Calculated properties

We ran harmonic transition-state theory on rev-vdW-DF2 on the reaction Rh(hfac)(CO)2* → Rh(CO)2* + hfac* on Rh(111) precovered with 10.2 Si per nm² (1.57 nm² cell, hfac: hexafluoroacetylacetonate) (remark: this method missed its lab check on clean surfaces' barriers; may be too fast, as any rise to the separated fragments isn't counted) and found that its log10 of the reaction probability per gas-surface collision at 300 °C is 0.0. We ran harmonic transition-state theory on RPBE//rev-vdW-DF2 on the reaction Ru(cod)(CO)3* → Ru(CO)3* + cod* on Ru(0001) precovered with 10.1 H per nm² (1.59 nm² cell, cod: 1,5-cyclooctadiene) (remark: the search may have missed a lower arrangement of the layer; only an estimate, as no saddle converged; may be too fast, as any rise to the separated fragments isn't counted) and found that its common logarithm of the reaction probability per surface collision from the gas phase at 300 °C, layer blocking not included is -20.8. When the reaction N2H4* → NH2NH* + H* on Mo(110) precovered with 1.1 PhMe per nm² (1.75 nm² cell) is calculated with harmonic transition-state theory on rev-vdW-DF2 (remark: this method missed its lab check on clean surfaces' barriers; any barrier to entering the layer is left out), the common logarithm of the reaction probability per surface collision from the gas phase at 300 °C, layer blocking not included is 0.0.